Computed values

r²SCAN with HSE06 band edges run on rhombohedral ZnPtF6 (space group R-3, rhombohedral), vacant F site, optimal growth conditions for forming the defect finished: defect formation energy ΔHD,q (q = +1, EF = EV) = 0.34 eV, defect formation energy ΔHD,q (q = 0, EF = EV) = 1.53 eV, defect formation energy ΔHD,q (q = -1, EF = EV) = 4.84 eV
r²SCAN+rVV10 with HSE06 band edges run on SiAsTe3 (space group R-3), Br on Te's site, in the growth that favours it most (remark: further charges may be stable) finished: defect formation energy at mid-gap = 0.80 eV
r2SCAN meta-GGA run on tetragonal ordered ZnSn0.5Si0.5As2(101) surface (space group I-42m, tetragonal), terminated by Sn over As, from the bulk band edges finished: valence band maximum below the vacuum level = 4.47 eV
r²SCAN with HSE06 band edges run on tetragonal NaZnP (space group P4/nmm, tetragonal), Zn self-interstitial, optimal growth conditions for forming the defect (remark: further charges may be stable) finished: defect formation energy at mid-gap = 3.00 eV
r²SCAN with HSE06 band edges run on triclinic Li8Nb2O9 (space group P-1, triclinic), interstitial H, optimal growth conditions for forming the defect finished: defect formation energy ΔHD,q (q = +1, EF = EV) = -1.99 eV, defect formation energy ΔHD,q (q = -1, EF = EV) = 4.79 eV
HSE06 hybrid DFT run on 4H-SiC, pair made of Si-site Ga and C-site B finished: charge-state transition level (0/-1) referenced to the VBM = 1.03 eV, charge-state transition level (0/-1) under the CBM = 2.11 eV, charge-state transition level (-1/-2) referenced to the VBM = 1.87 eV, charge-state transition level (-1/-2) under the CBM = 1.27 eV
r²SCAN+rVV10 with HSE06 band edges run on Ga2SbSe4 (space group P4/nnc), Sb vacancy, in the growth that favours it most finished: defect formation energy at mid-gap = 0.99 eV
r²SCAN+rVV10 run on rhombohedral Sn3IrS8(0001) surface (space group R-3m, rhombohedral), terminated by S over 3 S finished: surface relaxation Δz of the outer S atoms (relative to the slab center, outward positive) = -0.01 Å
HSE06 hybrid DFT run on tetragonal TbSF (space group P4/nmm, tetragonal), S-site Br (remark: 4f levels left out) finished: charge-state transition level (+1/0) referenced to the VBM = 2.15 eV, charge-state transition level (+1/0) under the CBM = 0.02 eV
r²SCAN with HSE06 band edges run on orthorhombic P4ON6 (space group Pnnm, orthorhombic), N-site C, Wyckoff 4g, x = 0.1, y = 0.14, z = 0, equilibrium with the decomposition phases (remark: further charges may be stable) finished: defect formation energy ΔHD,q (q = 0, EF = EV) = 2.04 eV, defect formation energy ΔHD,q (q = -1, EF = EV) = 4.25 eV
r2SCAN meta-GGA run on β-Nb2C(10-10) surface (space group P-31m, trigonal), terminated by a half-occupied layer of Nb2C over Nb2C finished: surface relaxation Δz of the outer Nb atoms (relative to the slab center, outward positive) = -0.21 Å, surface relaxation Δz of the outer C atoms (relative to the slab center, outward positive) = -0.11 Å
HSE06 hybrid DFT run on NdNbO4 (space group C2/c), (010) surface, ending in 2 O over Nd, from the bulk band edges (remark: 4f levels left out) finished: valence band maximum below the vacuum level = 8.05 eV
r2SCAN meta-GGA run on Hf2ZrN2 (space group R-3m), (0001) surface, ending in Hf over N finished: direction-averaged surface stress (tensile positive) = 2.7 N/m
r²SCAN+rVV10 run on rhombohedral HgSbAs(10-17) surface (space group R3m, rhombohedral), terminated by As over Sb and, on the other side, terminated by Hg over Sb finished: averaged surface energy E_surf = 0.41 J/m², tensile surface stress averaged over both faces and all in-plane directions = 0.3 N/m
r2SCAN meta-GGA run on Ruddlesden-Popper Ba2SnO4 (space group I4/mmm, tetragonal) finished: energy above the convex hull = 0.0 meV/atom, cohesive energy = 5.28 eV atom⁻¹, crystallographic density Dx = 6.60 g/cc, E_form (SOC) = -2.609 eV atom⁻¹; vs experiment: Ba2SnO4 (I4/mmm): density = 6.4 g/cm³ (nanostructure, experimental, nanocrystalline powder, hydrostatic in toluene)
DD-RSH-CAM run on tetragonal CuAlTe2 (space group I-42d, tetragonal), Al-site Si finished: charge-state transition level (+1/0) referenced to the VBM = 1.44 eV, charge-state transition level (+1/0) under the CBM = 1.14 eV, charge-state transition level (0/-1) referenced to the VBM = 1.56 eV, charge-state transition level (0/-1) under the CBM = 1.02 eV
r²SCAN+rVV10 run on monoclinic SnC2O4(20-3) surface (space group C2/c, monoclinic), terminated by O over C finished: vacuum work function = 3.98 eV
r2SCAN meta-GGA run on SnxZr1−xO2 (x = 0.738) (space group P42/mnm, tetragonal), disordered solid solution finished: formation energy per atom = -2.33 eV atom⁻¹
r²SCAN with HSE06 band edges run on hexagonal Ca6GaN5 (space group P63/mcm, hexagonal), vacant N site, 4d site at (1/3, 2/3, 0), at the chemical potential limit minimizing the defect formation energy (remark: further charges may be stable) finished: defect formation energy ΔHD,q (q = +2, EF = EV) = -1.86 eV, defect formation energy ΔHD,q (q = +1, EF = EV) = -0.63 eV, defect formation energy ΔHD,q (q = 0, EF = EV) = 0.97 eV
HSE06 hybrid DFT run on ZnSe, pair made of interstitial H and Se-site Cl (remark: Cl_Se–H_i(+2) is lower with its parts further apart) finished: metastable charge-state transition level (+2/+1) referenced to the VBM = 1.72 eV, metastable charge-state transition level (+2/+1) under the CBM = 0.70 eV
r²SCAN+rVV10 with HSE06 band edges run on hexagonal ordered LiBaSb0.5As0.5 (space group P-6m2, hexagonal), antisite Sb on the As sublattice, optimal growth conditions for forming the defect finished: defect formation energy at mid-gap = 0.22 eV
r²SCAN with HSE06 band edges run on β-CaB4O7, O-site Cl, 2a (0, 0.78, 0.6), allowed μi giving the lowest defect ΔHf (remark: further charges may be stable) finished: defect formation energy ΔHD,q (q = +1, EF = EV) = -0.34 eV, defect formation energy ΔHD,q (q = -1, EF = EV) = 10.82 eV
r²SCAN+rVV10 with HSE06 band edges run on BaHgSe2 (space group Pmc21), interstitial Se (remark: further charges may be stable) finished: zero-phonon line for electron capture in charge state +1 = 1.14 eV, lattice relaxation energy for electron capture by the +1 charge state = 0.34 eV, average vibrational quantum for electron capture by a centre of charge +1 = 15 meV, Huang–Rhys factor (lower bound) for electron capture in the +1 charge state = 22.2, classical CC-diagram barrier to nonradiative electron trapping by a defect of charge +1 = 0.48 eV, vertical emission energy for radiative electron capture by the +1 state = 0.80 eV
r2SCAN meta-GGA run on Sr3ZnTa2O9 (space group P-3m1) finished: nearest-neighbour Ta–O distance = 1.91 Å, nearest-neighbour Zn–O distance = 2.06 Å, nearest-neighbour Sr–O distance = 2.82 Å